First-principles data

| compound | symmetry | system | method | remark | result |
|---|---|---|---|---|---|
| monoclinic Si | #12 | +2.4% biaxial strain parallel to (010) | r²SCAN | - | lowest zone-center optical phonon frequency (negative if imaginary) 107.0 1/cm |
| tetragonal Ge2 La2 N2 Pd1 Pt1 | #115 | - | PET-OMat-S (machine-learned potential) | - | lowest zone-center optical phonon frequency (negative if imaginary) 68.57 1/cm |
| rhombohedral Rh-Co-Ni-Ga compound RhCo$_4$NiGa$_2$ | #166 | - | SevenNet-l3i5 (machine-learned potential) | - | lowest zone-center optical phonon frequency (negative if imaginary) 64.56 1/cm |
| rhombohedral titanium vanadium chromium nitride (Ti$_3$VCrN$_5$) | #160 | - | r²SCAN | doubtful | lowest zone-center optical phonon frequency (negative if imaginary) 131.0 1/cm |
| monoclinic Br2 Ca1 H4 O2 | #12 | - | MACE-MPA-0 (machine-learned potential) | - | lowest zone-center optical phonon frequency (negative if imaginary) 33.22 1/cm |
| tetragonal Zr-Co-Al compound ZrCo$_3$Al$_2$ | #123 | - | GGA-PBEsol | - | lowest zone-center optical phonon frequency (negative if imaginary) 116.5 1/cm |
| hexagonal Ga5 S1 Sb3 | #193 | - | PET-OMAD-S (machine-learned potential) | - | lowest zone-center optical phonon frequency (negative if imaginary) -64.34 1/cm |
| orthorhombic Y-Ag compound YAg | #63 | - | PET-OMat-S (machine-learned potential) | - | lowest zone-center optical phonon frequency (negative if imaginary) 85.75 1/cm |
| tetragonal Pd-Zn-Bi compound Pd$_5$ZnBi | #123 | - | GGA-PBEsol | - | lowest zone-center optical phonon frequency (negative if imaginary) 82.41 1/cm; reflectance (589 nm) 66.75 %; index of refraction at 589 nm 2.490; 589 nm extinction coefficient 4.216; index of refraction at 193 nm 1.207; 193 nm extinction coefficient 1.637 |
| tetragonal Mn-Mo-Ga compound MnMo$_3$Ga$_4$ | #123 | - | PET-OMat-S (machine-learned potential) | not the ground state | lowest zone-center optical phonon frequency (negative if imaginary) 66.82 1/cm |
| Zr3NiGe2Si2 | Pmm2 | - | MACE-MPA-0 (machine-learned potential) | - | lowest zone-center optical phonon frequency (negative if imaginary) 29.80 1/cm |
| orthorhombic Al3 N2 P1 | #36 | - | GGA-PBEsol | - | lowest zone-center optical phonon frequency (negative if imaginary) 165.9 1/cm |
| tetragonal sodium calcium gallium oxide (NaCa$_2$GaO$_4$) | #121 | - | MACE-MPA-0 (machine-learned potential) | doubtful: it relaxed to a cell whose proportions differ from the given one's by over 8% | lowest zone-center optical phonon frequency (negative if imaginary) 152.7 1/cm |
| orthorhombic palladium silicide (PdSi$_2$) | #58 | - | PET-MAD-S 1.6 (machine-learned potential) | - | lowest zone-center optical phonon frequency (negative if imaginary) 84.02 1/cm |
| monoclinic iridium bismuth oxide (IrBiO$_4$) | #15 | - | MACE-MPA-0 (machine-learned potential) | - | lowest zone-center optical phonon frequency (negative if imaginary) 55.40 1/cm |
| rhombohedral molybdenum tin selenide (Mo$_{15}$Sn$_2$Se$_{19}$) | #167 | -1% biaxial strain parallel to (0001) | PET-MAD-S 1.6 (machine-learned potential) | - | lowest zone-center optical phonon frequency (negative if imaginary) -46.23 1/cm |
| B6P3BiSb2 | P3m1 | - | MACE-MPA-0 (machine-learned potential) | - | lowest zone-center optical phonon frequency (negative if imaginary) 56.20 1/cm |
| cubic F1 N1 Si1 Sn1 Sr6 | #216 | - | PET-MAD-S 1.6 (machine-learned potential) | - | lowest zone-center optical phonon frequency (negative if imaginary) -44.72 1/cm |
| Ir2PtNiSi4 | Amm2 | - | PET-OMat-S (machine-learned potential) | - | lowest zone-center optical phonon frequency (negative if imaginary) 87.82 1/cm |
| BeCdSi2As4 | I-4 | - | HSE | - | lowest zone-center optical phonon frequency (negative if imaginary) 80.25 1/cm |
| trigonal Ge2 S3 Sn1 | #164 | - | GGA-PBEsol | - | lowest zone-center optical phonon frequency (negative if imaginary) -73.34 1/cm |
| LiAlSe2 | R3m | - | SevenNet-0 (machine-learned potential) | - | lowest zone-center optical phonon frequency (negative if imaginary) 66.91 1/cm |
| tetragonal tungsten molybdenum silicide (W$_2$MoSi$_2$) | #127 | - | HSE | - | lowest zone-center optical phonon frequency (negative if imaginary) 69.58 1/cm |
| CeCu2Si2 | I4/mmm | external pressure of 8 GPa | r²SCAN | - | lowest zone-center optical phonon frequency (negative if imaginary) 97.29 1/cm |